Task: estimate the r2SCAN result for I substituting for Se in Sn2S3Se [Imm2] (1 in 4).
Answer: calculated widest band gap in the vicinity of the Fermi level 0.811 eV and calculated ε(lowest unoccupied) − ε(highest occupied) 0.000 eV

Task: estimate the PBE result for C substituting for N (site 2 of 4) in Ge3N4 [P31c] (1 in 16).
Answer: calculated widest band gap in the vicinity of the Fermi level 0.400 eV and calculated ε(lowest unoccupied) − ε(highest occupied) 0.234 eV

Task: estimate the LDA result for N substituting for O (site 2 of 4) in HfZrO4 [Pc] (12.5% N).
Answer: calculated widest band gap in the vicinity of the Fermi level 2.786 eV and calculated ε(lowest unoccupied) − ε(highest occupied) 0.000 eV

Q: What does PBEsol give for O3-NaCoO2 [R-3m] (remark: doubtful)?
A: The calculated widest band gap in the vicinity of the Fermi level is 0.825 eV and the calculated ε(lowest unoccupied) − ε(highest occupied) is 0.825 eV.